First-principles data

Formula; Symmetry; Method; Bulk elastic modulus [GPa]
Pr3Au5In; Pmn21; r2SCAN; 83
B24NbRu15; P3m1; r2SCAN; 308
Co5Ga3; Cmmm; r2SCAN; 191
Sr3PtZn2; Pnma; r2SCAN; 32